When a single Mo adatom on the Cu(111) surface whose outermost layer is one-quarter Mn is calculated with transition-state theory on PBEsol (remark: not checked against measurements; functionals disagree on its spin; the added element's arrangement is assumed; the prefactor is assumed, and may be tenfold off), the rate constant kex(25 °C) per path for exchange with a surface atom is 8.8e-12 s⁻¹, the rate constant kex(100 °C) per path for exchange with a surface atom is 4.9e-07 s⁻¹, the rate constant kex(250 °C) per path for exchange with a surface atom is 0.13 s⁻¹ and the rate constant kex(400 °C) per path for exchange with a surface atom is 130 s⁻¹.
When one adsorbed Ta atom on a (111)-oriented Au substrate compressed by 1.5% along both in-plane directions is calculated with transition-state theory on r²SCAN+rVV10 (remark: not checked against measurements; the adatom is metastable, as it's lower once it enters or rearranges the surface; the prefactor is assumed, and may be tenfold off; only a scale, as the barrier is under 3 kT), the rate constant kex(25 °C) per path for exchange with a surface atom is 7.6e+11 s⁻¹, the rate constant kex(100 °C) per path for exchange with a surface atom is 1.5e+12 s⁻¹, the rate constant kex(250 °C) per path for exchange with a surface atom is 3.3e+12 s⁻¹ and the rate constant kex(400 °C) per path for exchange with a surface atom is 5.5e+12 s⁻¹.